DFT results

F at the coincidence interface of Mo(001) with TiN(001), most stable site, one solute atom per 0.79 nm², matched at 8:9 surface cells, rotated by 45°, TiN strained by -0.7% and -0.7%
functional: r2SCAN
remark: an idealized interface, with no sites tried inside the TiN
shortest F-Ti distance from the solute: 2.11 Å
shortest F-Mo distance from the solute: 2.32 Å
shortest F-N distance from the solute: 2.59 Å
Bader charge of the F solute: -0.82 e
Voronoi volume of the F solute: 15.7 Å³